formula  symmetry  system  functional  remark  result
monoclinic HfO2  P21/c  Nb on Hf's site next to Si on Hf's site, net spin 0 μB at charge +1 and 1 μB at charge 0  HSE  such barriers missed their lab check, and real ones can be far lower  classical capture barrier from the configuration-coordinate curves (electron capture at charge +1) 0.16 eV; Marcus capture barrier (electron capture at charge +1) 0.14 eV
ZnO  P6₃mc  wurtzite phase, strained uniaxially along the (112̄0) normal, zero transverse strain  HSE06 on r2SCAN geometries  not checked against measurements; in r2SCAN an instability sets in before the peak  ideal strength in uniaxial strain (estimated at r2SCAN's peak strain) 26.6 GPa
Mn at the Σ9 (114)[11̄0] symmetric tilt grain boundary in fcc Ir  -  solute in place of Ir, solute density per area 0.8 nm⁻²  PBEsol + Landauer transport  the same calculation in r2SCAN missed its lab check on pure metals' clean boundaries; a lower structure may exist; what a magnetic solute adds depends strongly on the functional; may not be converged  specific resistance of one spin channel alone (spin up) 1.13 fΩ m²; specific resistance of one spin channel alone (spin down) 1.15 fΩ m²
InGaZnO₄ (amorphous, quench rate = 3 K/ps)  -  In atom (bonded to 4 O; to 5 O without the defect; 2.40 Å from the defect) at an O vacancy holding one H (charge +1; as H on metal; the missing O was bonded to 2 In and 2 Zn; nearest metals Zn at 1.9 Å, In at 2.0 Å, Zn at 2.3 Å, In at 2.4 Å and Ga at 3.4 Å)  r²SCAN  such values missed their lab check, which had only other elements; a learned potential made the glass  quadrupole coupling C_Q of ¹¹⁵In 343 MHz; field-gradient asymmetry η 0.76
amorphous Ga2O3  -  O atom (bonded to 3 Ga; 3.01 Å from the defect) (the lower in coupling of 2 such) at an O vacancy holding one H (charge -1; as H on metal; the missing O was bonded to 3 Ga; nearest metals Ga at 1.7 Å, Ga at 1.7 Å, Ga at 2.0 Å, Ga at 3.3 Å and Ga at 3.3 Å)  LAK on r2SCAN geometries  such values missed their lab check; a learned potential made the glass; metals trap two of the electrons  quadrupole coupling C_Q of ¹⁷O 5.41 MHz
O vacancy in a stack of amorphous Al₂O₃ sandwiched between TiN(001) electrodes  -  interface 2, a-Al₂O₃ side, 6.8 Å from the electrode's surface plane, site bonded to 3 Al, 8.6×10¹³ /cm²  r²SCAN  one site in one model; not checked against measurements  scavenging energy to move this site's O into the electrode (negative if favourable) (on an inner site of the electrode's N, which is pushed towards the interface or into it) 5.96 eV
Br in place of one Mo atom 4.6 Å below the Mo/Si-terminated tetragonal MoSi2(110) surface  -  Br relaxes off the site  BEEF-vdW on rescaled rev-vdW-DF2 geometries  the same calculation in rev-vdW-DF2 missed its lab check on pure metals  substitution energy (Br taken from gaseous HBr minus ½ H2, Mo returned to solid Mo) 7.74 eV
amorphous ternary oxide containing indium and gallium in a mole ratio of 1 to 5  -  Ga atom (bonded to 4 O; 3.96 Å from the defect) at an O vacancy (charge 0; the missing O was bonded to 1 In and 2 Ga; nearest metals Ga at 1.3 Å, Ga at 1.4 Å, In at 2.6 Å, Ga at 3.3 Å and In at 3.7 Å)  r²SCAN  such values missed their lab check; a learned potential made the glass; the sign means little, as η is near 1  quadrupole coupling C_Q of ⁷¹Ga 15.4 MHz; field-gradient asymmetry η 0.91
amorphous ternary oxide containing gallium and zinc in a mole ratio of 1 to 1  -  Ga atom (bonded to 4 O at 1.80 to 1.88 Å), defect-free, melt-quenched sample 4  HSE06 on r2SCAN geometries  such values missed their lab check; a learned potential made the glass; the sign means little, as η is near 1  quadrupole coupling C_Q of ⁷¹Ga -10.3 MHz
bromine solute at the Σ3[11̄0](112) symmetrical tilt grain boundary in body-centered cubic molybdenum  -  area per solute atom of 0.73 nm²  r²SCAN  only its sign was checked against measurements  Rice-Wang change in the work of separation per solute atom (negative if embrittling) (solute at its most stable site on either fracture surface) -6.13 eV; change in the work of separation per area (solute at its most stable site on either fracture surface) -1.35 J/m²
perovskite BaTiO3 with 1 La for Ba and 1 Na for Ba in 8 formula units  -  lowest arrangement found, stress-free, space group Cm, pseudocubic axes a ≤ b ≤ c  r2SCAN+rVV10  not checked against measurements  lattice constant a 3.955 Å; lattice constant b 3.978 Å; lattice constant c 3.978 Å; volume per formula unit 62.59 Å³; mean bond angle at the anions that join octahedra 172.5 degrees; largest deviation of a cell angle from 90° 0.2 degrees
Si₀.₅Ge₀.₅(100)-(2×1) with the dangling bond of every dimer atom saturated by one Cl  -  C atom (in C2H5; bonded to 3 H and C) of reacted AlEt3 (split into C4H10AlCl (with Cl from the slab, with no bond to the surface) and C2H5 (on Si)), surface concentration Γ = 0.82 nm⁻²  r2SCAN+rVV10  one random arrangement of the alloy; other products may be lower  bond length C-H 1.09 Å; bond length C-C 1.52 Å; height above the adsorbate-free surface's top heavy atom 0.1 Å